(111) facet of Y2O3 in the bixbyite structure, hydroxylated to 3.1 bridging OH per nm², surface Y atom (bonded to 6 O, and to Cl of the adsorbate; 1.4 Å below the adsorbate-free surface's top heavy atom) beside the adsorbed product of the step O-H* + TiCl4 → O-TiCl3* + HCl, coverage 0.52 per nm² | PBEsol ΔSCF on r2SCAN+rVV10 geometries (remark: its lab check passed, but had no case like this; the product may have lower forms; less sure for a transition metal in a compound) | Y 3d5/2 CLS relative to the substrate component 0.58 eV